An added In atom in ZrSi2 in Cmcm (having taken the site of one Si, which it pushed off) was studied in r²SCAN, where its q_Bader(In) equals -0.14 e, its local magnetic moment on In equals 0 μ_B, its relaxation volume ΔV_rel equals 23.3 Å^3, its nearest In–Si separation equals 2.62 Å and its nearest In–Zr separation equals 2.89 Å.
Within r²SCAN, an added In atom in cubic ZrC in No. 225 (kick-out configuration on an C site) is found to have a q_Bader(In) of -0.30 e, a local magnetic moment on In of 0 μ_B, a relaxation volume ΔV_rel of 25.5 Å^3, a nearest In–C separation of 2.26 Å and a nearest In–Zr separation of 2.61 Å.
In substituting for Ru in amorphous Ru50Zr50 (mean value over the sites sampled) was studied in r²SCAN (remark: a learned potential made the glass), where its QTAIM charge of In equals -0.56 e, its V_Bader(In) equals 21.7 Å^3, its magnetic moment of In equals 0 μ_B and its separation of the indium atom from its closest neighbor equals 2.74 Å.
Within r²SCAN, In_Ta in hexagonal TaSi2 in No. 180 is found to have a q_Bader(In) of 0.62 e, a local magnetic moment on In of 0 μ_B, a relaxation volume ΔV_rel of 7.9 Å^3, a nearest In–Si separation of 2.69 Å and a nearest In–Ta separation of 3.23 Å.
Within r²SCAN, indium interstitial in amorphous LaAlO3 (charge state q = +3, lowest-energy site per supercell, averaged over supercells) (remark: a learned potential made the glass) is found to have a QTAIM charge of In of 1.90 e and a net spin moment of 0.0 μ_B.
Within r²SCAN, Te on As's site next to Zn on Ga's site in CuAu-I ordered InGaAs2 in P-4m2 (In and Ga in alternate (001) planes (the real alloy is mostly random), charge 0) is found to have a Bader partial charge q on one indium atom lying 4.4 Å from the defect center of 0.71 e, a ⟨q_Bader⟩ over 2 In atoms at 5.1 Å from the defect centre of 0.70 e and a Bader partial charge q on one gallium atom lying 5.2 Å from the defect center of 0.68 e.
In on Al's site in NbAl3 in I4/mmm (the lowest of the inequivalent sites) was studied in r²SCAN, where its q_Bader(In) equals -0.86 e, its local magnetic moment on In equals 0 μ_B, its relaxation volume ΔV_rel equals 6.4 Å^3, its nearest In–Al separation equals 2.77 Å and its nearest In–Nb separation equals 2.92 Å.